Calculations on hcp Ru(10-10) roughened by 0.5 monolayer of its own atoms on random lattice sites (mean of 2 samples, cut with its top layer 0.78 Å above the next, 92 Å² surface cell) with LAK + Boltzmann transport (remark: the same calculation in r2SCAN missed its lab check) yield a fraction of drift momentum lost in surface scattering, 1 - p (0 if specular) of 0.829, a Δρ·d per surface, thick-film limit, averaged over current directions of 5.61 μΩ cm nm, a one surface's contribution to (ρ − ρ_0)d in a thick film with current along [12̄10] of 7.71 μΩ cm nm and a one surface's contribution to (ρ − ρ_0)d in a thick film with current along [0001] of 3.51 μΩ cm nm.

With PBE0-D3(BJ)//ωB97X-D3(BJ), we obtain for the gas-phase dissociative ionization e⁻ + SnMe3(CH2tBu) → SnMe3⁺ + CH2tBu + 2 e⁻ (remark: not checked against measurements) a thermochemical reaction threshold ΔE(0 K) of 9.06 eV.

Calculations on a C atom (in C2H4O; bonded to 3 H and C) of reacted MeCHO (inserted into a surface Si-O bond) on amorphous SiO₂ with 4.1 OH groups/nm² (coverage 0.69 per nm²) with HSE06 ΔSCF on r²SCAN+rVV10 geometries (remark: its lab check passed, but had no case like this; one small patch, and a learned potential made the glass; the surface is metastable, as it has a lower form; other products may be lower) yield a binding energy E_b of the carbon 1s level with respect to the vacuum level of the surface without adsorbates (calibrated to one measured line) of 290.49 eV.

Calculations on e + Si₂H₄ → H + Si₂H₃+ + 2e (dissociative ionization, gas phase) (parent molecule: disilene) with CCSD(T)//ωB97X-D3(BJ) (remark: not checked against measurements) yield a thermochemical reaction threshold ΔE(0 K) of 10.90 eV.